formula & symmetry & functional & volume [Å³/atom] \\
\hline
Y₃CdN (yttrium cadmium nitride) & P4/mmm, no. 123 & DFT-PBEsol & 22 \\